Simulation summary

| crystal | space group | case | functional | remark | result |
|---|---|---|---|---|---|
| Cu2In2TeS3 | C2, No. 5 | - | HSE06 hybrid DFT | - | calculated direct band gap 1.04 eV |
| Zn4SeS3 | Pmn2_1, No. 31 | - | HSE06 hybrid DFT | - | calculated VBM–CBM gap 3.21 eV |
| Rh3Al2B2 | Cmmm, No. 65 | - | r2SCAN meta-GGA | - | mass density 8.00 g/cc; E_hull (compound itself excluded from the hull) 221 meV per atom; cohesive energy (E_coh) 5.70 eV/atom; D(EF) 0.38 per eV per atom |
| LaRuSi | P4/nmm, No. 129 | - | DFT (PBEsol) | - | electrical resistivity at 300 K 42.6 μΩ-cm |
| La2SnTe | C2/c, No. 15 | - | HSE06 hybrid DFT | - | HSE06 BTE mean free path Λ50 at 50% thermal conductivity accumulation at room temperature 47.0 nm; fraction of the scattering of heat-carrying phonons arising from four-phonon (4ph) processes in an HSE06 Boltzmann transport calculation at room temperature 15.6 % |
| CsErSiS4 | P2_12_12_1, No. 19 | - | HSEsol | 4f levels left out | calculated VBM–CBM gap 3.90 eV |
| MgGeO3 ilmenite | - | temperature: 300, grain: 20, mass of: Mg, mass: 65.4 | Boltzmann equation in the hybrid HSE06, with Mg's mass set to 65.4 | - | relative coherence contribution to the lattice thermal conductivity at room temperature (BTE, HSE06, mass of one element modified) 2.44 %; four-phonon scattering fraction for heat-carrying phonons at room temperature (BTE, HSE06, one element's mass changed) 4.3 %; Λ50% of κL accumulation (300 K, BTE, HSE06, one element's mass changed) 63.9 nm; lattice thermal conductivity along the a axis at room temperature from the Boltzmann transport equation using HSE06, with the mass of one element altered 14.88 W/mK; κL along b at room temperature (BTE, HSE06, one element's mass modified) 14.88 W/mK; HSE06 phonon thermal conductivity in the c direction at room temperature from the Boltzmann transport equation with the mass of one atomic species changed 12.65 W/mK |
| ZnAlPS | R3m, No. 160 | - | HSE06 hybrid DFT | - | E_form -0.86 eV/atom |
| ThB12 | Fm-3m | - | r2SCAN meta-GGA | - | E_form -0.26 eV/atom |
| Nb2CuAl3 | R-3m | - | r2SCAN, from the optical spectrum | - | ωp,intra 1.98 eV |
| chalcopyrite BeSnAs2 | I-42d | (100) surface | r2SCAN meta-GGA | - | surface energy σ 0.85 J m⁻² |
| IrTaO4 | I4_1md, No. 109 | - | HSE06 hybrid DFT | - | calculated direct band gap 2.51 eV; calculated energy gap including spin-orbit interaction 2.35 eV; mass density 10.73 g/cc; E_hull (compound itself excluded from the hull) 42 meV per atom |